Calculated properties

Formula, Symmetry, Method, Remark, Heat of formation [eV/atom], experiment
MgSn2O3, P4/nmm, DFT-LDA, -, -1.9, -
In2GaAlN4, Pm, PET-OMAD-S (machine-learned potential), -, -0.4, -
gold bismuth selenide (AuBiSe2), "P3m1, #156", PBE+D3(BJ), -, 0.0, -
GdLa3AsP7, Cc, PBE+U, -, -1.1, -
intermetallic WRe3, "Pmma, #51", DFT (PBE), doubtful: it includes the strain energy of another functional's geometry, 0.2, -
scandium iron oxide (ScFeO3), "R3m, #160", DFT (PBEsol), -, -2.1, -
As1 In3 P2, "P3m1, #156", PET-OMAD-S (machine-learned potential), -, -0.2, -
LiCu4BiO4, C2, MACE-MPA-0 (machine-learned potential), -, -0.9, -
As8 Ga7 Sb1, "Pm, #6", r2SCAN meta-GGA, -, -0.3, -
InAg3O2, R-3m, SevenNet-0 (machine-learned potential), -, -0.2, -
As2 Ga4 N1 P1, "Aem2, #39", PBE+D3(BJ), doubtful: it includes the strain energy of another functional's geometry, -0.3, -
intermetallic BaNiSn4, "Pnma, #62", DFT (PBE), -, -0.3, -
intermetallic Pd2Ag3Cu2Ga, "Pmmm, #47", DFT (PBEsol), doubtful: it includes the strain energy of another functional's geometry, -0.1, -
gold gallium oxide (AuGaO2), "P4mm, #99", rev-vdW-DF2, -, -0.5, -
molybdenum rhenium sulfide (MoReS4), "R3m, #160", PBE+D3(BJ), -, -0.7, -
4H-zinc sulfide, "P63mc, #186", RPBE, doubtful: it includes the strain energy of another functional's geometry, -0.7, ZnS (phase not stated): formation enthalpy = -202.9 kJ/mol (298 K)
ordered TiGa0.5Al0.5, "Pmm2, #25", PET-OMat-S (machine-learned potential), -, -0.4, -
MoTaSe4, P-6m2, DFT-LDA, doubtful: it includes the strain energy of another functional's geometry, -0.8, -
rock-salt bismuth monoselenide, -, PBE+D3(BJ), -, -0.2, BiSe (P-3m1): formation enthalpy = -46.1 kJ/mol (298.15 K)
Co7 Ge3 Si3 Ti4, "R3m, #160", DFT (PBEsol), -, -0.7, -
Pt3PdSi4, Pm, DFT (PBE), doubtful: it includes the strain energy of another functional's geometry, -0.6, -
ordered AlP0.5As0.5, "Pmn21, #31", DFT-LDA, -, -0.5, -
Cu1 N2 Si1, "P-6m2, #187", PET-MAD-S 1.6 (machine-learned potential), doubtful: it includes the strain energy of another functional's geometry, 0.4, -
Re1 S2 Se2 Sn1, "P3m1, #156", PBE+D3(BJ), -, -0.2, -
ordered K3OBr0.5I0.5, "P4/mmm, #123", PBE+D3(BJ), -, -1.5, -
δ-V2O5, C2/c, DFT-LDA, -, -2.7, "V2O5 (Pmmn): formation enthalpy = -1600 kJ/mol, or -2.3 eV/atom (298 K)"
barium lead titanium oxide (BaPbTi2O6), "Pmm2, #25", DFT (PBEsol), doubtful: it includes the strain energy of another functional's geometry, -2.8, -
ordered ZnS0.4Se0.4Te0.2, "I-4m2, #119", PET-MAD-S 1.6 (machine-learned potential), -, -0.8, -
intermetallic NbAl5, "P6322, #182", AM05, -, -0.2, -
vanadium tin selenide (VSnSe4), "P-3m1, #164", r2SCAN+rVV10, doubtful: it includes the strain energy of another functional's geometry, -0.6, -
TiSiO4, F-43m, DFT (PBEsol), -, -3.0, -
As2 I3 P5, "Cm, #8", PBE+D3(BJ), -, 0.0, -